{"compound": "ScMnPb", "space_group": "P4/nmm", "method": "DFT-r2SCAN", "remark": "doubtful", "lowest ω_opt(Γ) (< 0 if imaginary) [1/cm]": 58.52}
{"compound": "LiSb3O4F2", "space_group": "Amm2", "method": "DFT-PBEsol", "remark": "doubtful: two programs disagree under PBEsol", "hole effective mass mh* harmonically averaged over directions [m0]": 2.279}
{"compound": "Al3PAs2", "space_group": "P-3m1", "method": "vdW-DF", "atomic volume [A^3/atom]": 19}
{"compound": "TaZrK2O6", "space_group": "Fm-3m", "method": "N12", "atomic volume [A^3/atom]": 13}
{"compound": "MoSeTe", "space_group": "P-1", "method": "rev-vdW-DF2", "DOS within ~0.4 eV of EF [states/eV per atom]": 0.356}
{"compound": "SnPSe", "space_group": "Pnna", "method": "N12-SX", "calculated bandgap energy [eV]": 2.0}
{"compound": "Hf2MnAu9", "space_group": "P4/mmm", "system": "on the lattice of Nb2MnAu9", "method": "DFT-PBEsol", "bulk modulus B0 [GPa]": 179}
{"compound": "In2Au", "space_group": "I4/mcm", "method": "revTPSS", "remark": "doubtful: it includes the strain energy of another functional's geometry", "formation energy from the elements [eV/atom]": -0.2, "measured": "In2Au (Fm-3m): formation enthalpy = -0.26 eV/atom (298.15 K)"}
{"compound": "BiInAu2Pd", "space_group": "P3m1", "method": "OFR2", "DOS within ~0.2 eV of EF [states/eV per atom]": 0.437}
{"compound": "Sc2MgS4", "space_group": "R-3m", "method": "r²SCAN+D3(BJ)", "conduction-band effective mass [m0]": 1.50}
{"compound": "Zr3Se", "space_group": "Cmcm", "system": "+3% strain applied along the [010] axis", "method": "GFN1-xTB (tight binding)", "DOS within ~0.2 eV of EF [states/eV per atom]": 3.273}
{"compound": "NbTiSe2Te2", "space_group": "P3m1", "method": "rVV10", "formation energy from the elements [eV/atom]": -0.7}
{"compound": "C6H6Al2F2O4", "space_group": "P-1", "method": "rVV10", "remark": "without LO-TO splitting", "highest-frequency Γ mode without LO–TO splitting [1/cm]": 3464}
{"compound": "Ga7N3As3Sb", "space_group": "Imm2", "system": "+2% strain applied along the [100] axis", "method": "DFT-r2SCAN", "distance from arsenic to the furthest atom in its first coordination sphere [Å]": 2.391, "mean lateral strain ε_lat [%]": -0.792}
{"compound": "YGaN2", "space_group": "R-3m", "method": "LAK", "conduction-band effective mass [m0]": 0.45}
{"compound": "VTi2S2Se4", "space_group": "P3m1", "method": "HSE06+D3(BJ)", "DOS within ~0.2 eV of EF [states/eV per atom]": 0.065, "spin polarization near the Fermi level [%]": 36.71, "max. atomic spin moment ms [Bohr magnetons]": 1.297}
{"compound": "Na2CdSiSe4", "space_group": "I-42m", "method": "DFT-HSE06", "atomic volume [A^3/atom]": 28}
{"compound": "RuFeCa3O8", "space_group": "R3m", "method": "DFT-r2SCAN", "a-axis length [Å]": 5.532, "lattice parameter c [Å]": 19.34, "density [g/cc]": 3.938, "mean NN distance [Å]": 1.888}
{"compound": "AlHfZr4N6", "space_group": "C2/m", "system": "+0.5% biaxial strain parallel to (001)", "method": "HISS", "atomic volume [A^3/atom]": 13}
{"compound": "Ga2InPdLa", "space_group": "Imm2", "system": "+1.5% biaxial strain parallel to (100)", "method": "DFT-r2SCAN", "distance from indium to the furthest atom in its first coordination sphere [Å]": 2.783, "strain along the (100) plane normal [%]": -1.221}
{"compound": "In2Rh", "space_group": "Fddd", "method": "DFT-PBEsol", "DOS within ~0.4 eV of EF [states/eV per atom]": 0.495}
{"compound": "Al3Y2", "space_group": "Cmcm", "method": "DFT-HSE06", "formation energy from the elements [eV/atom]": -0.5}
{"compound": "Ta5Nb5Mn2", "space_group": "Pmmm", "method": "optB88-vdW", "DOS within ~0.4 eV of EF [states/eV per atom]": 1.036}
{"compound": "Co2Ag2Ni", "space_group": "I4mm", "method": "PET-OMat-S (machine-learned potential)", "second-order elastic constant C44 [GPa]": 58.88, "Voigt-Reuss-Hill Poisson ratio ν_VRH": 0.347, "longitudinal acoustic velocity (polycrystalline average) [km s⁻¹]": 4.463, "aggregate shear-wave velocity VS [km s⁻¹]": 2.162, "Debye characteristic temperature from elastic data [K]": 303.1}